First-principles data

compound & space group & functional & shear modulus [GPa] & Young's modulus [GPa] \\
\hline
La438 & I4/mmm, no. 139 & r2SCAN+U & 60 & 159 \\
lanthanum nickel borocarbide & I4/mmm, no. 139 & r2SCAN meta-GGA & 70 & 185 \\
NaDy2TaO6 & R3, no. 146 & r2SCAN+rVV10 & 66 & 172 \\
LiMg2Sc2AsS4 & C2/m & r2SCAN+rVV10 & 50 & 122 \\
CrPO4 & Cmmm & r2SCAN+U & 165 & 413 \\
phosphorus oxynitride & R32, no. 155 & r2SCAN meta-GGA & 49 & 127 \\
potassium triselenide & Aea2, no. 41 & r2SCAN+rVV10 & 12 & 30 \\
antiperovskite tetramanganese nitride & Pm-3m, no. 221 & r2SCAN meta-GGA & 92 & 224 \\
spinel zinc indium sulfide & - & r2SCAN+rVV10 & 33 & 87 \\
LuBN2 & P21, no. 4 & r2SCAN meta-GGA & 68 & 179 \\
orthorhombic Ba2SiO4 & Pnma & r2SCAN meta-GGA & 38 & 98 \\
Mg8TiSn7N16 & P1 & r2SCAN meta-GGA & 65 & 167 \\
InO(NO3) & R-3, no. 148 & r2SCAN+rVV10 & 18 & 45 \\
CsAlTiO4 & Pna21, no. 33 & r2SCAN+rVV10 & 21 & 53 \\
LiSr3CeMgCd4As7 & R3m, no. 160 & DFT (PBEsol) & 32 & 80 \\
marcasite lithium superoxide & - & r2SCAN meta-GGA & 38 & 93 \\